## the gas-phase dissociative ionization e⁻ + P(NEt2)2(OH) → P(NEt2)2 + OH⁺ + 2 e⁻
PBE0-D3(BJ)//ωB97X-D3(BJ) results
remark: not checked against measurements
thermodynamic threshold (T = 0 K): 16.92 eV

## gas-phase dissociative electron attachment e⁻ + CrCp(NH2) → CrCp⁻ + NH2
r2SCAN-D4//ωB97X-D3(BJ) results
remark: not checked against measurements
thermodynamic threshold (T = 0 K): 2.62 eV

## gas-phase ion-pair formation e⁻ + TeMe(NEt2) → TeMe⁻ + NEt2⁺ (rearranged) + e⁻
CCSD(T)//ωB97X-D3(BJ) results
remark: not checked against measurements
thermodynamic threshold (T = 0 K): 5.18 eV

## the gas-phase dissociative ionization e⁻ + Cu(acac)(PMe3) → Cu(acac)⁺ + PMe3 + 2 e⁻, acac: acetylacetonato
B2GP-PLYP-D3(BJ)//ωB97X-D3(BJ) results
remark: not checked against measurements; the double hybrid and the other functionals disagree
thermodynamic threshold (T = 0 K): 10.36 eV

## the gas-phase dissociative ionization e⁻ + SeCl(SMe) → SeCl + SMe⁺ (rearranged) + 2 e⁻
r2SCAN-D4//ωB97X-D3(BJ) results
remark: not checked against measurements
thermodynamic threshold (T = 0 K): 10.44 eV

## gas-phase dissociative electron attachment e⁻ + Sc(NEtMe)2(OH) → Sc(NEtMe)(OH)⁻ (rearranged) + NEtMe
ωB97M-V//ωB97X-D3(BJ) results
remark: not checked against measurements
thermodynamic threshold (T = 0 K): 3.07 eV

## gas-phase ion-pair formation e⁻ + SiPhF3 → SiF3⁻ + Ph⁺ + e⁻
CCSD(T)//ωB97X-D3(BJ) results
remark: not checked against measurements
thermodynamic threshold (T = 0 K): 10.59 eV

## the gas-phase dissociative ionization e⁻ + InCl2(iPr-amd) → InCl2 + iPr-amd⁺ (rearranged) + 2 e⁻, iPr-amd: N,N'-diisopropylacetamidinato
B2GP-PLYP-D3(BJ)//ωB97X-D3(BJ) results
remark: not checked against measurements
thermodynamic threshold (T = 0 K): 9.24 eV

## the gas-phase dissociative ionization e⁻ + ZrF4(NH3) → ZrF3(NH3) + F⁺ + 2 e⁻
CCSD(T)//ωB97X-D3(BJ) results
remark: not checked against measurements
thermodynamic threshold (T = 0 K): 24.17 eV

## gas-phase dissociative electron attachment e⁻ + SnMe2(CF3) → SnMe2 + CF3⁻
CCSD(T)//ωB97X-D3(BJ) results
remark: not checked against measurements
thermodynamic threshold (T = 0 K): -0.05 eV

## gas-phase dissociative ionization e⁻ + AuMe(PMe3) → Au(PMe3)⁺ + CH3 + 2 e⁻
CCSD(T)//ωB97X-D3(BJ) results
remark: not checked against measurements
thermodynamic threshold (T = 0 K): 8.88 eV

## the gas-phase dissociative ionization e⁻ + Sb(OH)(OiPr)2 → Sb(OH)(OiPr) + OiPr⁺ (rearranged) + 2 e⁻
B2GP-PLYP-D3(BJ)//ωB97X-D3(BJ) results
remark: not checked against measurements
thermodynamic threshold (T = 0 K): 9.03 eV

## gas-phase dissociative ionization e⁻ + InCp3 → InCp2 + Cp⁺ + 2 e⁻
r2SCAN-D4//ωB97X-D3(BJ) results
remark: not checked against measurements
thermodynamic threshold (T = 0 K): 10.10 eV

## gas-phase dissociative electron attachment e⁻ + SnCl2(OiPr) → SnCl2⁻ + OiPr
CCSD(T)//ωB97X-D3(BJ) results
remark: not checked against measurements
thermodynamic threshold (T = 0 K): -0.10 eV

## electron-induced heterolytic cleavage OsOF4 → OsF4⁻ + O⁺ in the gas phase
CCSD(T)//ωB97X-D3(BJ) results
remark: not checked against measurements; a large triples correction
thermodynamic threshold (T = 0 K): 14.20 eV

## reaction Y(NCO)3(g) + e⁻ → Y(NCO)2(g) + NCO⁺(g) + 2e⁻
PBE0-D3(BJ)//ωB97X-D3(BJ) results
remark: not checked against measurements
thermodynamic threshold (T = 0 K): 16.93 eV